First-principles data

## Ta (P4₂/mnm, no. 136), interstitial Pd diffusion
r2SCAN results
remark: this method missed its lab check
height of the highest saddle point above the substitutional configuration of the diffusing atom: 4.57 eV

## Ti (P6₃/mmc, no. 194), interstitial Pd diffusion
optB86b-vdW on r2SCAN geometries results
remark: the same calculation in r2SCAN missed its lab check; a lower path may be missing
height of the highest saddle point above the substitutional configuration of the diffusing atom: 2.47 eV